We ran HSE06 on the F_O–La_Zr center in monoclinic zirconium oxide (charge +1, spin 1/2, on the O site with 3 Zr at a mean 2.09 Å, about C1 symmetry, nucleus: Zr with 7 O at 2.02 to 2.37 Å, 2.12 Å from the atom with the most spin) (remark: a lower, rearranged state exists; the isotropic part lacks core polarization) and found that its ⁹¹Zr anisotropic hyperfine coupling constant b (A∥ = a + 2b) is -1.20 MHz.
When an additional sodium atom in the amorphous ZrB2 matrix (largest-void insertion with ionic relaxation, mean of the per-site values) is calculated with r2SCAN (remark: not checked against measurements; a learned potential made the glass), the dissolution energy relative to bulk Na is 2.07 eV.
When interstitial sulfur diffusion in orthorhombic TiSi2 (titanium disilicide) [Cmcm] (migration through the Si site with S kicking out its occupant, in the [001] direction of maximum diffusivity) is calculated with r²SCAN+rVV10 + harmonic transition-state theory on rescaled r²SCAN geometries and vibrations (remark: not checked against measurements; an unconverged hop may be higher; most of the impurity would be trapped at vacancies, so a measured diffusivity would be lower), the log₁₀ D (D in m²/s) at 100 °C is -17.9, the log₁₀ D (D in m²/s) at 400 °C is -12.8, the log₁₀ D (D in m²/s) at 800 °C is -10.4, the effective activation energy of diffusivity, −k_B d(ln D)/d(1/T), at 400 °C is 0.85 eV and the log10 of the diffusion pre-exponential factor D_0 (m²/s) at 400 °C is -6.5.
We ran r²SCAN+rVV10//rev-vdW-DF2 on the reaction Mo(acac)3* → Mo(acac)2* + acac* on Mo(110) precovered with 8.0 CO per nm² (1.75 nm² cell, acac: acetylacetonate) (remark: the same calculation in rev-vdW-DF2 missed its lab check on clean surfaces' barriers; a lower path may have been missed) and found that its E_TS − E_IS, with the adsorbed reactant as initial state is 0.51 eV.
We ran HSE06 ΔSCF on r²SCAN+rVV10 geometries on a C atom (in C3H7O; bonded to 3 H and C; one of 2 alike) of the adsorbed product of the step Ti(OiPr)4 → Ti(OiPr)3* + OiPr* on pristine wurtzite ZnO(10-10) (0.75 nm⁻² coverage) (remark: its lab check passed, but had no case like this; the product may have lower forms) and found that its C 1s BE (vs. E_vac of the adsorbate-free surface, one-point calibration to experiment) is 289.84 eV.
We ran collision theory for hard spheres 5 Å across on the gas-phase ligand exchange Sc(Me-amd)3 + AlH3 → ScH(Me-amd)2 + AlH2(Me-amd) (Me-amd: N,N'-dimethylacetamidinate) (remark: not checked against measurements; no saddle was found, and the real rate may be far lower; the pair may be trapped as a complex) and found that its upper bound on log10(k_∞/cm³ molecule⁻¹ s⁻¹) at 100 °C is -9.4, its upper bound on log10(k_∞/cm³ molecule⁻¹ s⁻¹) at 200 °C is -9.3, its upper bound on log10(k_∞/cm³ molecule⁻¹ s⁻¹) at 300 °C is -9.3 and its upper bound on log10(k_∞/cm³ molecule⁻¹ s⁻¹) at 400 °C is -9.2.
We ran r2SCAN on chlorine substituting for oxygen in amorphous indium gallium zinc oxide (In:Ga:Zn = 1:1:4) (averaged across sites) (remark: a learned potential made the glass; not checked against measurements; a lower hop is often missed; one hop doesn't show how mobile it is) and found that its lowest single-jump migration energy of Cl (charge +1) is 1.30 eV.
When an O atom (neighbours Zn at 1.88 Å (which has 4 O), Ga at 1.88 Å (4 O), Ga at 1.90 Å (5 O); 2.03 Å from the defect) at an O vacancy (charge +2; the missing O was bonded to 1 In, 2 Ga and 1 Zn; nearest metals Ga at 1.9 Å, Zn at 2.2 Å, In at 2.3 Å, Ga at 2.4 Å and Ga at 3.5 Å) in amorphous phase of In-Ga-Zn-O with 1:4:1 cation stoichiometry is calculated with r2SCAN (remark: not checked against measurements; a learned potential made the glass; includes a lasting rearrangement of the glass; without the cell's charged background, about 0.2 eV higher per unit of positive charge; with the core hole its sign may differ), the O 1s XPS binding energy shift (initial-state approximation) referenced to the mean of all O sites in the defect-free film is 0.14 eV and the initial-state ΔBE(O 1s) vs. the same atom without the defect is 0.54 eV.